Calculated properties

(001)-oriented TiTa2Ge6 surface (C222, #21), 6.7 Å thick | HSE06 hybrid DFT | DOS near E_F (about ±0.2 eV) 0.567 states/eV per atom
Y2Te3 (Fddd), (001) surface, 19.3 Å film | PET-OMAD-S (machine-learned potential) | surface energy 0.4 J/m2
RhPd2Cu5 (I4/mmm), (100) surface, 9.5 Å film | r2SCAN meta-GGA | surface energy 1.8 J/m2
B2NP (R3m, #160), V_B× center (site 1 of 4), 32 atoms/cell | HSE06 hybrid DFT | calculated maximum gap around the Fermi energy 0.566 eV | calculated HOMO-LUMO gap 0.000 eV
Pd8In2Bi (Cmmm, #65), Cd_In center, substitution level 1/6 | PET-MAD-S 1.6 (machine-learned potential) | substitution energy E_sub 0.7 eV
TaW3Se8 (Imm2) | r2SCAN+SOC | DOS near E_F (about ±0.4 eV) 0.248 states/eV per atom
MnCoSi2 (C2/m, #12) | r2SCAN meta-GGA | incompressibility 251 GPa
CaMgIn (I4/mmm), Ag substituting for Mg, 1 in 10 | HSE06 hybrid DFT | substitution energy E_sub 0.1 eV
V2RhC (R3m, #160) | r2SCAN meta-GGA | lattice constant a 2.858 Å | c-axis lattice parameter 19.35 Å | D_calc 7.891 g/cm^3 | avg. NN distance r_NN 2.162 Å | minimum distance between any two atoms 2.002 Å
(110)-oriented Zr2TiNi surface (P4mm, #99), 6.5 Å thick | r2SCAN meta-GGA | calculated band gap 0.0 eV
Ta2Ni3 (P4/nmm), Hf substituting for Ta (10-fold site), 1 in 16 | BEEF-vdW | DOS near E_F (about ±0.4 eV) 0.513 states/eV per atom
YScTa2Ir4Sb3P (Pm, #6) | PET-OMAD-S (machine-learned potential) | VRH shear modulus G 61.86 GPa | Hill-averaged Young's modulus 162.3 GPa | highest Gamma-point phonon wavenumber of the calculated cell 269.6 cm^-1 | ΔH_mix relative to YScTa2Ir4Sb4 (Pm) and YScTa2Ir4P4 (Pm) 32.51 meV/atom | VRH Poisson's ratio 0.312 | speed of sound (longitudinal, polycrystalline) 4.439 km/s
ZrTa2AlC4 (P1, #1) | MACE-MPA-0 (machine-learned potential) | mean atomic volume 11 A^3/atom
L12 MnPt3, Nb_Pt center, substitution level 1/24 | HSE06 hybrid DFT | DOS near E_F (about ±0.4 eV) 0.432 states/eV per atom | DOS spin polarization near E_F 3.30 % | max. atomic spin moment m_s 4.378 μ_B
Mg7Ga4 (P-6m2, #187), Sn_Ga center (11-fold site), substitution level 1/12 | r2SCAN meta-GGA | lattice constant a 8.937 Å | c-axis lattice parameter 3.231 Å | mean dopant-site bond length (CN = 11) 3.018 Å | atomic volume change ΔΩ/Ω_0 1.517 %
SrP4 (P21/c, #14), V_P× center (4-fold site), 30 atoms/cell | r2SCAN meta-GGA | mean radial displacement of the defect's first coordination shell (positive outward) -0.166 Å | greatest distance moved by any host atom 0.625 Å
MnB2SnO6 (R-3, #148), Si_B center, substitution level 1/8 | DFT-LDA | calculated HOMO-LUMO gap 0.000 eV
Ti4Fe2As3 (Amm2, #38) | DFT-LDA | magnetic moment 0.3 Bohr magnetons per atom
(001)-oriented Ti2As surface (Pnma, #62), 16.3 Å thick | r2SCAN+SOC | vacuum work function 4.1 eV
ScFe4Al8 (I4/mmm), neutral Al vacancy (14-fold site), 26-atom cell, from the pure elements | HSE06 hybrid DFT (remark: doubtful: it includes the strain energy of another functional's geometry) | defect formation energy 2.0 eV
MnAu8Cu2, (110) surface slab, about 8 Å thick, orientation given in the ordered crystal's axes, with palladium in place of the outermost gold | DFT (PBEsol) (remark: doubtful) | DOS spin polarization near E_F -12.03 %
D022 Pd3In, Cd_In center, substitution level 1/8 | DFT (PBEsol) | DOS near E_F (about ±0.4 eV) 0.629 states/eV per atom
BaPdZn2 (R3m, #160) | DFT (PBEsol) | θ_D^el 195.3 K
MgCdZnSe3 (Cm), neutral Zn vacancy, 36-atom cell, from the pure elements | DFT (PBEsol) | defect formation energy 3.7 eV
(11-20)-oriented MgHgZn2S4 surface (R3m, #160), 7.8 Å thick | DFT-LDA | valence band maximum below the vacuum level 6.1 eV
VP2O7 (P1, #1), S_O center (site 2 of 4), substitution level 1/28 | r2SCAN+rVV10 | net spin magnetic moment per cell 4 μ_B | max. atomic spin moment m_s 0.793 μ_B
LiSbS2 (R-3, #148), Zn_Li center, 8.33% Zn-doped | HSE06 hybrid DFT | calculated maximum gap around the Fermi energy 1.566 eV | calculated HOMO-LUMO gap 0.000 eV
ordered BaSe0.25Te0.75 (Pmmm, #47), Sb_Te center (site 2 of 2), substitution level 1/12 | r2SCAN+D4 | net spin magnetic moment per cell 1 μ_B | max. atomic spin moment m_s 0.586 μ_B
Cu11Sb3 (Pm, #6), V_Sb× center (site 2 of 3), Cu-rich environment, 28 atoms per supercell | MACE-MPA-0 (machine-learned potential) | defect formation energy 1.4 eV
SnHg3Se4 (I-42m, #121), Cu_Sn center, substitution level 1/4 | PET-MAD-S 1.6 (machine-learned potential) | substitution energy E_sub -0.8 eV
(101)-oriented Fe4Al3 surface (I4/mmm, #139), 8.7 Å thick | HSE06 hybrid DFT | calculated band gap 0.0 eV
Ca4Cu8SiGeAs6 (I-42m) | MACE-MPA-0 (machine-learned potential) | incompressibility 77 GPa